Simulation summary

We ran HSE06 on r2SCAN geometries on a Ga atom (bonded to 4 O; 3.71 Å from the defect) at an O vacancy (charge +2; the missing O was bonded to 3 Ga; nearest metals Ga at 2.4 Å, Ga at 2.5 Å, Ga at 2.7 Å, Ga at 3.1 Å and Ga at 3.7 Å) in amorphous Ga2O3 (remark: such values missed their lab check; a learned potential made the glass; includes a lasting rearrangement of the glass) and found that its ⁷¹Ga quadrupole coupling C_Q (eQV_zz/h) is -24.5 MHz.